Within r2SCAN0, C at the N position in willemite-II Si3N4 (C doping level: 6.25%) (remark: doubtful) is found to have a calculated largest E_g near the Fermi energy of 3.778 eV. Experimentally, undoped Si3N4 (amorphous) has a band gap of 5.0 eV (approximate value).